Simulation summary

Hf1 Sc3 Zr2 in Pmmn was studied in r2SCAN, where its real part of the relative permittivity at 633 nm equals -6.0 and its dielectric loss factor ε″ at 633 nm wavelength equals 16.

Within r2SCAN, Au1 Hf1 Pt1 in P4/mmm is found to have a density of states at the Fermi energy including spin-orbit interaction of 0.34 per eV per atom.

Within r2SCAN, F2 O2 Ru1 in P41212 is found to have a real part of the relative permittivity at 633 nm of 0.88 and a dielectric loss factor ε″ at 633 nm wavelength of 5.6.

Mn4ZnC2P in P-6m2 was studied in r2SCAN, where its unscreened Drude plasma frequency ħω_p equals 2.40 eV, its lowest bare plasma energy over all polarisations equals 1.79 eV, its lowest plasmon energy equals 15.90 eV, its solar absorptance α_s (opaque) equals 46 %, its daylight transmission at 10 nm thickness equals 20 % and its width of the hyperbolic frequency range equals 0.00 eV.

Within r2SCAN+rVV10, Eu1 Sb2 Zn1 in P4/nmm is found to have a (ρλ)_max (worst transport axis) of 293 ×10⁻¹⁶ Ω m².

La1 Li2 O2 Pr1 Te2 in P4mm was studied in r2SCAN, where its mean atomic volume equals 21.5 A^3/atom.

Within r2SCAN, Fe3 Mn1 S4 in P-43m is found to have an average spin moment m_s per Mn site including the moments it induces of 3.63 Bohr magnetons and an average spin moment m_s per Fe site including the moments it induces of 3.51 Bohr magnetons.

Cr1 Mn3 O6 in P1 was studied in r2SCAN+U, where its average spin moment m_s per Cr site including the moments it induces equals 3 Bohr magnetons.

Within r2SCAN+U+rVV10, Ni(NH2SO3)2·4H2O in P-1 is found to have an electric field gradient V_zz at N of -6.59 ×10²¹ V/m², a η of the EFG at N of 0.60, an absolute value of the nuclear quadrupole coupling constant of nitrogen of 3.26 MHz, a highest zero-field quadrupole resonance frequency of the N nuclei of 2.93 MHz, an electric field gradient V_zz at Ni of 1.78 ×10²¹ V/m² and a η of the EFG at Ni of 0.91.

Within r2SCAN, Ac1 Al3 Ca1 O7 in P21 is found to have an energy separation ΔE to the next valence band of 0.00 eV.

Ir1 Rh6 Sc1 in P4/mmm was studied in r2SCAN, where its average atomic basin volume of scandium from Bader analysis equals 9.2 Å³, its average atomic basin volume of rhodium from Bader analysis equals 15.0 Å³ and its average atomic basin volume of iridium from Bader analysis equals 15.4 Å³.

C1 Co2 Sc1 Si1 in Cmcm was studied in r2SCAN, where its unscreened Drude plasma frequency ħω_p equals 3.11 eV, its lowest bare plasma energy over all polarisations equals 2.77 eV, its lowest plasmon energy equals 9.07 eV, its solar absorptance α_s (opaque) equals 49 %, its daylight transmission at 10 nm thickness equals 24 % and its width of the hyperbolic frequency range equals 0.00 eV.